Calculated properties

Within r²SCAN ΔSCF on r²SCAN+rVV10 geometries, a surface Al atom (bonded to H and 3 O; 0.6 Å above the adsorbate-free surface's top heavy atom) beside reacted AlHMe2 (split into CH3Al (on O), H (on Al) and CH3 (on Al)) on clean (0001) face of Al₂O₃ in the alpha phase (0.73 nm⁻² coverage) (remark: its lab check passed, but had no case like this; its calibration, in a metal, may not carry over; other products may be lower) is found to have an Al 2p3/2 core-electron binding energy (CEBE) from the adsorbate-free substrate's vacuum level on a scale anchored to one measured line of 77.82 eV. Within r²SCAN ΔSCF on r²SCAN+rVV10 geometries, a surface Al atom (bonded to 6 Ru and Al, and to O of the adsorbate; 0.1 Å above the adsorbate-free surface's top heavy atom; one of 2 alike) beside reacted O2 (split into 2 × O (on Al and Ru)) on RuAl(110) (clean surface) (1.00 nm⁻² coverage) (remark: its lab check passed, but had no case like this; its calibration, in a metal, may not carry over; other products may be lower) is found to have an EB(Al 2p3/2) (EF = 0, calibrated to one experimental line) of 72.12 eV. A surface Al atom (bonded to 3 N, and to F of the adsorbate; 1.9 Å below the adsorbate-free surface's top heavy atom) beside reacted XeF2 (split into Xe (with no bond to the surface), F (with no bond to the surface) and F (on Al)) on AlN(0001) with NH₃ adsorbed on a quarter of the first-layer Al atoms and NH₂ on all the others (1.00 nm⁻² coverage) was studied in HSE06 ΔSCF on r²SCAN+rVV10 geometries (remark: its lab check passed, but had no case like this; the slab has an unscreened polarization field; the slab's own field lowers the top's lines by roughly 0.55 eV against the substrate's; its calibration, in a metal, may not carry over; other products may be lower), where its Al 2p3/2 core-electron binding energy (CEBE) from the adsorbate-free substrate's vacuum level on a scale anchored to one measured line equals 77.29 eV.